Computed values

compound, space group, functional, remark, formation energy [eV atom⁻¹]
Mo4SSeTe6, No. 6, DFT-LDA, doubtful: it includes the strain energy of another functional's geometry, -0.43
Sn2GePb, No. 6, PET-OMAD-S (machine-learned potential), -, 0.13
GeSi3C, No. 160, rev-vdW-DF2, -, 0.36
Zn3HgS3Se, No. 6, GGA-PBEsol, -, -0.59
Hf2SiO, No. 166, DFT-LDA, -, -1.52
WReS3Te, No. 156, DFT-LDA, doubtful: it includes the strain energy of another functional's geometry, -0.44
KAgPbN2, P-4m2, PET-MAD-S 1.6 (machine-learned potential), -, 0.79
WPt intermetallic, No. 123, DFT-LDA, -, -0.22
NbMoSe3Te, P3m1, r2SCAN+D3(BJ), -, -0.71
NiFe intermetallic, No. 187, MACE-MPA-0 (machine-learned potential), -, 0.02
scandium rhodium cobalt phosphide (ScRh3Co3P4), No. 187, GGA-PBE, -, -0.79
Zr6TiGeO16, No. 5, GGA-PBEsol, doubtful: it includes the strain energy of another functional's geometry, -3.25
chromium rhenium cobalt phosphide (CrReCo2P2), No. 31, GGA-PBE, -, -0.47
Sc2TaAsN4, P-6m2, GGA-PBEsol, doubtful: it includes the strain energy of another functional's geometry, -1.40
MoRu2Co intermetallic, No. 187, MACE-MPA-0 (machine-learned potential), -, 0.11
SnGe2SiO8, Pm, PBE+D3, doubtful: it includes the strain energy of another functional's geometry, -1.75